compound	case	theory	remark	distance between the attacked Ga and the leaving O [angstrom]	distance of the molecule's sulfur atom from the attacked gallium atom [angstrom]	separation of the migrating hydrogen from the molecule-derived sulfur [angstrom]	distance between the leaving-group oxygen and the transferring hydrogen [angstrom]
Ga₂O₃ glass	reaction Ga-O + H2S → Ga-SH + H-O of one molecule with one Ga-O bond, activated complex at one 1.91 Å bond selected for a low-lying TS, attacked Ga centre with 5 O ligands, departing O linked to 3 Ga at 120° and 121° to that bond	r2SCAN+rVV10	a learned potential made the glass; other bonds change too; the attacked bond doesn't fully break	2.21	2.86	1.83	1.05